LC-ωPBE-D3(BJ)/SMD//B3LYP-D4 run on the aqueous cleavage of the Ge-Ge bond of Ge(GeH3)2(OH)-GeH3 (a cluster model of germanium) by water (helped by NH3), 3 further explicit waters, etchant at 1 mol/L, associative path (remark: this method missed its lab check) finished: Gibbs energy change ΔG for forming the prereaction complex from the separated reactants at 25 °C = 14.6 kJ mol⁻¹, Gibbs free energy of the first intermediate (adduct) relative to the separated reactants at 25 °C = 64.0 kJ mol⁻¹, ΔG(TS2, Ge–Ge cleavage) vs. separated reactants at 25 °C = 113.7 kJ mol⁻¹, second-intermediate free energy referenced to the free reactants (bond broken, entering group bonded to the centre, 25 °C) = 106.2 kJ mol⁻¹, free energy of the H-transfer transition state TS3 relative to the isolated reactants at 25 °C = 119.8 kJ mol⁻¹, relative Gibbs energy of the post-reaction complex (25 °C, separated reactants as zero) = 17.3 kJ mol⁻¹
LAK on r²SCAN geometries run on a-InGaZnO (In:Ga:Zn = 1:2:1), O atom (bonded to 2 Ga and 2 Zn; to 2 Ga and 1 Zn without the defect; 3.66 Å from the defect) at an O vacancy holding one H (charge -1; as H on metal; the missing O was bonded to 1 In and 2 Ga; nearest metals Ga at 1.7 Å, Ga at 2.1 Å, Ga at 2.5 Å, In at 3.2 Å and In at 3.4 Å) (remark: such values missed their lab check; a learned potential made the glass; metals trap two of the electrons, and in HSE06 such forms are almost never as stable as charge +1; includes a lasting rearrangement of the glass) finished: NQCC C_Q for ¹⁷O = 2.37 MHz
PBEsol on r²SCAN geometries run on RhAl (Pm3̄m, No. 221), point defect Ir_Al (remark: not checked against measurements) finished: defect formation energy of dissolved Ir, chemical potentials fixed by bulk Ir and bulk Al = 3.27 eV
rev-vdW-DF2 run on the reaction Rh(CH2CHCHCH2)(Cp)* → Rh(cyclo[CCHCHCHCH])(CH2CHCHCH2)* + H* on Rh(111) precovered with 7.6 CO per nm², 1.57 nm² cell (remark: the barrier may be too low, as DFT didn't follow the whole path) finished: r(C···H) of the scissile bond in the transition structure = 1.67 Å, ν_imag of the transition state (magnitude, slab frozen) = 579 cm⁻¹, net Bader charge of the adsorbate at the transition state = 0.60 e, ZPE difference between transition state and initial state = -0.10 eV
r²SCAN ΔSCF on r²SCAN+rVV10 geometries run on bare Ge(100) p(2×2) surface with tilted dimers, N atom (bonded to 2 C and Ti; one of 2 alike) of intact adsorbed Ti(NMe2)4, coverage = 0.78/nm2 (remark: not checked against measurements; less sure, as electrons probably drifted into a level that the hole pulls down) finished: N 1s photoemission binding-energy shift ΔEb from the N site bonded to 2 C and Ti in an isolated TDMAT molecule = 0.13 eV, final-state (screening) part of the N 1s shift (relative to N bonded to 2 C and Ti in gaseous Ti(NMe2)4) = -1.85 eV
DD-RSH-CAM run on ferroelectric LiTaO₃, vanadium replacing tantalum (remark: this charge state isn't settled) finished: shortest V–O bond length, q = -1 = 1.73 Å, displacement of V from the lattice site in charge state -1 = 0.07 Å, shortest V–O bond length, q = -2 = 1.98 Å, displacement of V from the lattice site in charge state -2 = 0.04 Å, shortest V–O bond length, q = -3 = 2.09 Å, displacement of V from the lattice site in charge state -3 = 0.08 Å
rev-vdW-DF2//r²SCAN+rVV10 run on 3C-SiC(001)-2x1, H-covered except at the site, reaction H2O(g) → OH* + H* (dissociative adsorption) at the two atoms of one dimer (bare Si and bare Si), in-plane supercell area 1.52 nm² (remark: r2SCAN+rVV10 missed its lab check on barriers) finished: ΔE‡ (from the adsorbed state) = 0.35 eV, TS energy vs. separated reactants = -0.76 eV, reverse reaction barrier = 2.85 eV
ωB97M-V//r²SCAN+rVV10 run on pristine (001) facet of anatase TiO₂, etch step *TiF2 + HF(g) → *TiF2-F + H (on 1 F) (HF splitting its H-F bond; once the site has reacted with 2 HF), 1.28 nm² slab cell (remark: not checked against measurements; other bonds change too; the product isn't quite the equation's; the surface is metastable, as it has a lower form) finished: product energy with respect to the separated reactants = -0.75 eV
PBEsol run on α-cristobalite SiO2(101) with 4.9 single silanols per nm², band of the free N-H stretch of hydrogen-bonded NH2 bonded to Mo (one mode per cell) at the reacting site after the step O-MoOCl3* + NH3 → O-MoOCl2(NH2)* + HCl (earlier: MoOCl4 binds at O-H and loses Cl as HCl), 1.6 nm² cell (remark: not checked against measurements; the product may have lower forms) finished: absolute IR intensity A per cell (E-field perpendicular to the surface) = 22 km/mol
r²SCAN on HSE06 geometries run on HfSiO4 (I41/amd), Co on Hf's site, charge 0, spin 5/2, about Cs symmetry, nucleus: Hf with 8 O at 2.08 to 2.28 Å, 3.84 Å from the atom with the most spin finished: site spin magnetisation (Voronoi-cell integration) = -0.008 electrons
optB88-vdW//rev-vdW-DF2 run on surface reaction CH₃OH* → CH₃* + OH* on the (111) facet of Ir precovered with 1.9 acac nm⁻², 1.61 nm² cell, acac: acetylacetonate (remark: not checked against measurements) finished: reaction energy with each species adsorbed separately = -0.14 eV
HSE06 run on HfZrO₄ (Pc, No. 7), Si_Hf–Ta_Hf, alloy with ordered site occupancies, energetically preferred defect structure taken separately for each charge (remark: not checked against measurements) finished: relaxation volume ΔV_rel of the -1 charge state, Fermi energy at the valence band edge = 2.3 Å^3, ΔV_rel (q = -1, EF = EC) = 0.5 Å^3, linear strain dependence of the formation energy under in-plane biaxial tension on (001), defect charge -1, Fermi level pinned at the valence band edge = -147 meV/%, formation energy change per unit tensile strain under [100] uniaxial stress, q = -1, EF at the valence band maximum = -58 meV/%
harmonic transition-state theory on rev-vdW-DF2 run on reaction Ni(CH2CHCH2)(Cp)* + H* → Ni(Cp)* + CH3CHCH2* on Si-terminated NiSi2(111) precovered with 5.2 H per nm², slab cell with a surface area of 1.15 nm² (remark: this method missed its lab check on clean surfaces' barriers; the barrier may be too high, as the path starts above the reactants' lowest state; a lower path, on which other bonds change too, may exist; the path may rise further; only an estimate, as no saddle converged; may be too fast, as any rise to the separated fragments isn't counted) finished: log10 of the forward rate constant in site⁻¹ s⁻¹ at 200 °C and unit coverages = -5.5, log10 of the forward rate constant in site⁻¹ s⁻¹ at 300 °C and unit coverages = -2.2, log10 of the forward rate constant in site⁻¹ s⁻¹ at 400 °C and unit coverages = 0.1
HSE06 run on h-BN, N_B–Hᵢ, at the measured lattice, charge 0, spin 1/2, about Cs symmetry, nucleus: H with 1 N at 1.00 Å, part of the defect, 1.99 Å from the atom with the most spin finished: A_iso(¹H) = 5.93 MHz, electron–nuclear dipolar coupling A_dip of ¹H (A∥ = A_iso + 2A_dip) = 6.68 MHz, site spin magnetisation (Voronoi-cell integration) = 0.012 electrons, PAW-sphere s spin population of the atom = 0.001 electrons
PBE0-D3(BJ)/SMD//B3LYP-D4 run on the aqueous oxidation of the Si-Sb bond of SiH2(OH)-SbH2 (a cluster model of antimony-doped silicon) by H2O2 with NH3, 3 further explicit waters, etchant at 1 mol/L, its parts already together, multistep oxidation (remark: this method missed its lab check; the change with temperature is unreliable) finished: log10 of the per-bond transition state theory rate in s⁻¹ at 80 °C with 1 M preformed etchant complex = 3.7
r²SCAN+rVV10 run on unsupported 4-cation-layer slab model of the rutile (P42/mnm) GeO₂ (110) surface, each face: 1 O sites substituted by 2 F per site, 2×1 cell, 36 Å² (remark: not checked against measurements) finished: surface stress σs parallel to the 5.75 Å side of the cell (+ tensile, − compressive) = 2.38 N/m, surface stress component perpendicular to the 5.75 Å axis (positive in tension) = 0.33 N/m, shear surface stress along the 5.75 Å cell edge (absolute value) = 0.00 N/m
transition-state theory on rev-vdW-DF2//r²SCAN+rVV10 run on LaF₃(0001) slab, ligand transfer F* + GeCl4 → Cl* + GeFCl3, which hands Cl to a top La atom (originally bonded to 9 F), 1.33 nm² slab cell (remark: r2SCAN+rVV10 missed its lab check on barriers; other bonds change too; the saddle may be that of another motion) finished: log10 of the rate per vacant site in s⁻¹ for barrier crossing from the gas phase, 1 Torr and 150 °C = -1.5, log10 of the rate per vacant site in s⁻¹ for barrier crossing from the gas phase, 1 Torr and 250 °C = -1.0, log10 of the rate per vacant site in s⁻¹ for barrier crossing from the gas phase, 1 Torr and 350 °C = -0.7, common logarithm of the elementary-step rate constant in s⁻¹ at 150 °C, referenced to the adsorbed state = 5.3, common logarithm of the elementary-step rate constant in s⁻¹ at 250 °C, referenced to the adsorbed state = 6.7, common logarithm of the elementary-step rate constant in s⁻¹ at 350 °C, referenced to the adsorbed state = 7.6
HSE06 run on Aurivillius-phase SrBi₂Ta₂O₉ (Cmc2₁, No. 36), point defect Cd_Ta (remark: the host's gap is unsure) finished: (0/3−) defect level above the top of the valence band = 1.30 eV, (0/3−) defect level below the bottom of the conduction band = 2.46 eV
LAK on r²SCAN geometries run on amorphous In-Zn-O with In:Zn = 1:1, O atom (bonded to 1 In and 3 Zn at 1.92 to 2.22 Å), pristine structure from quench run 7 (remark: such values missed their lab check; a learned potential made the glass) finished: NQCC C_Q for ¹⁷O = -3.32 MHz
RPBE//rev-vdW-DF2 run on reaction HCOOH* → HCO* + OH* on Ru(10-15) precovered with 1.2 dmpd per nm², 1.69 nm² cell, dmpd: 2,4-dimethylpentadienyl finished: intrinsic activation energy of the surface step, from the adsorbed reactant = 0.47 eV, Ea,rev (from separately adsorbed products) = 1.26 eV
HSE06 on r²SCAN+rVV10 geometries run on charge-compensated Sc-doped tetragonal Hf₀.₂₅Zr₀.₇₅O₂ (P42/nmc) with Sc on 12.5% of cation sites and vacancies on 3.12% of O sites, zero pressure, one Zr₂₁Hf₇Sc₄O₆₂ SQS (remark: not checked against measurements) finished: energy of the highest filled state with respect to the polar Pca2_1 phase's, with the anions as the alignment reference = -0.14 eV, CBM position referenced to the CBM of the polar Pca21 phase, using anion alignment = 0.32 eV
harmonic transition-state theory on rev-vdW-DF2 run on fragmentation of adsorbed CH₂CH into CH₂ and CH adspecies on Al-terminated NiAl(100) (remark: this method missed its lab check on barriers; only an estimate, as no saddle converged) finished: decadic logarithm of the forward rate coefficient in s⁻¹ at 200 °C = -1.6, decadic logarithm of the forward rate coefficient in s⁻¹ at 300 °C = 1.0, decadic logarithm of the forward rate coefficient in s⁻¹ at 400 °C = 2.8, base-10 logarithm of the per-site reverse rate constant in s⁻¹ at 300 °C and unit coverages = -3.6
HSE06 ΔSCF run on pseudomorphic Si₀.₅Ge₀.₅/Si(001), Si atom (bonded to 3 Si at 2.35 to 2.39 Å; 2.1 Å from the defect's centre; 0.7 Å into the Si0.5Ge0.5 from the interface) at a Si vacancy (charge -1; spin moment 1 μB; 2.1 Å into the Si0.5Ge0.5 from the interface) in a stack (remark: atoms' shifts narrowly missed their lab check; one small model of the interface; the mean of any spin-split line; includes a move of the unpaired electrons, which photoemission may not show; the frozen core made Si's shifts 12% too large in test molecules) finished: ΔBE(Si 2p) vs. the interior average of defect-free Si₀.₅Ge₀.₅ = -0.85 eV
HSE06-D3(BJ)//r²SCAN+rVV10 run on NH₂/OH/NH-terminated a-Si₂N₂O (1.7, 3.4 and 3.4 groups/nm², respectively), etch step (*N)(*O)2Si(NH2) + HF(g) → (*N)(*O)SiF(NH2) + *OH (HF breaking the Si-O back bond, with a neighbouring group of the surface as the proton's relay), Si center, neighbors before reaction O (1.63 Å), O (1.64 Å), N (1.71 Å) and N (1.72 Å), scission of the 1.63 Å bond, 1.18 nm² cell (remark: its edge-sharing tetrahedra may be unusually reactive; one patch of a glass that a learned potential made; one site of one small amorphous model; the surface is metastable, as it has a lower form) finished: theoretical bandgap of the thin slab with surface states in the adsorbed-product configuration = 5.14 eV
HISS run on a Si dangling bond (backed by three C) with As in place of the Si near the interface of nitrided SiO2 on the polar faces of 4H-SiC, 0.7 Å into the 4H-SiC from interface 1, the Si face, (0001), of 4H-SiC against nitrided SiO2 (remark: one site in one model; not checked against measurements) finished: passivation reaction energy (negative if exothermic) exchanging atoms with grey As and Si (Fermi level at mid-gap of 4H-SiC) = 0.05 eV
HSE06 on r²SCAN geometries run on amorphous-phase Ga₂O₃, Ga atom (with a share of the trapped electrons; neighbours O at 1.87, 1.91, 1.96 and 1.99 Å; nearest metal Ga at 2.64 Å; 1.67 Å from the defect) at an O vacancy (charge 0; the missing O was bonded to 3 Ga; nearest metals Ga at 1.7 Å, Ga at 1.7 Å, Ga at 2.1 Å, Ga at 3.1 Å and Ga at 3.2 Å) (remark: such values missed their lab check; a learned potential made the glass) finished: ⁷¹Ga quadrupolar coupling constant C_Q = 24.7 MHz, quadrupolar asymmetry parameter ηQ = 0.78
HISS run on O interstitial defect near the SiO₂–GaN(11̄00) interface, amorphous SiO₂ layer, 0.5 Å away from interface 1, bonded to 2 silicon atom(s) when the charge is 0 and 2 when it is -2 (remark: one site in one model; shallow levels aren't counted; the defect moves or rebonds away from this site) finished: stable charge state q at EF = EV (GaN) = 0.00 e, stable charge q at the GaN conduction-band edge Fermi level position = -2 e
HSE06 run on CdI2-type HfS₂, point defect Ptᵢ (remark: a lower state may be missing; spin-orbit coupling matters here, and is left out; less sure for a partly filled d or f shell; this method missed its lab check) finished: (2+/0) defect level above the top of the valence band = 0.71 eV, (2+/0) defect level below the bottom of the conduction band = 1.16 eV
r2SCAN run on Mo3Si (Pm-3n), Na migration by the vacancy mechanism, on Mo's site, paired with a vacancy of Mo (remark: not checked against measurements) finished: solute–vacancy binding energy (positive = attractive) = 1.04 eV
r²SCAN+rVV10 run on amorphous form of AlOF, ligand transfer F* + Hhfac → hfac* + HF, which hands hfac to a top Al atom (originally bonded to 4 F and 2 O), 1.39 nm² slab cell (remark: one site of one small amorphous model; the starting site has a lower form) finished: zero-point correction to the adsorption energy before reaction = 0.01 eV, zero-point contribution to the reaction energy with reactants and products both at infinite separation = -0.11 eV
ωB97X-D3(BJ) run on gaseous Sc(iPr)Cl2⁻, doublet, rearranged, anion of: dichloro(isopropyl)scandium finished: zero-point vibrational energy = 2.523 eV
r²SCAN+rVV10 run on amorphous Si3N4 with 4.3 NH2 and 4.3 NH per nm², etch step (*N)2(*NH)SiF + HF(g) → (*N)(*NH)SiF2 + *NH (HF breaking the Si-N back bond (to *N), with a neighbouring group of the surface as the proton's relay), at the Si that starts bonded to F at 1.61, N at 1.70, N at 1.78 and N at 1.82 Å, whose 1.82 Å bond breaks, 1.16 nm² cell (remark: one patch of a glass that a learned potential made; one site of one small amorphous model; the surface is metastable, as it has a lower form) finished: slab HOMO energy vs. vacuum before the reaction step = -4.74 eV, vacuum-referenced lowest unoccupied eigenvalue of the slab prior to the step = -0.89 eV